Calculated properties

PBE gives CaBe2P2 [P-3m1, no. 164] (remark: doubtful) an electron effective mass of 0.43 m_e. GFN1-xTB (tight binding) gives anatase titanium dioxide (+1% (001) biaxial strain) (remark: doubtful) an electron effective mass of 1.08 m_e. Experimentally, unstrained TiO2 (anatase, I41/amd) has an electron mass of 1 m_e (single crystal). PBEsol gives Al2BP3 [I-4m2, no. 119] (ε_[100] = -0.5%, uniaxial) an electron effective mass of 0.33 m_e. LDA gives GaB2N2P [I-4m2, no. 119] (+3.6% (001) biaxial strain) an electron effective mass of 0.41 m_e. r²SCAN+rVV10 gives rhombohedral KNbO3 [R3m] (at 4 GPa) an electron effective mass of 0.60 m_e. PBEsol+D3(BJ) predicts that sodium azide [R-3m, no. 166] (pressure: 10 GPa) has an electron effective mass of 1.27 m_e. PBE+D4 predicts that aluminum arsenide (-2.4% biaxial strain in (110), no Poisson relaxation) (remark: doubtful: the result may have an error that comes from the set-up or the analysis) has an electron effective mass of 0.32 m_e. As measured, unstrained AlAs (F-43m) has an electron mass of 0.71 m_e (density-of-states, X minimum). PBEsol gives GaAlAs2 [I-42d] (on the lattice of GaAlP2) (remark: doubtful) an electron effective mass of 0.30 m_e. PBEsol gives HgCd2S3 [P3m1, no. 156] (using the HgZn2S3 cell parameters) an electron effective mass of 0.08 m_e. PBE gives T2-MgAl2C2 [P-3m1, no. 164] (+2% [11-20] uniaxial strain, lateral dimensions fixed) an electron effective mass of 0.37 m_e. PBEsol predicts that hexagonal lanthanum oxysulfide [P-3m1, no. 164] has an electron effective mass of 0.93 m_e. PBEsol gives rutile magnesium fluoride [P42/mnm, no. 136] (pressure: 4 GPa) an electron effective mass of 0.53 m_e.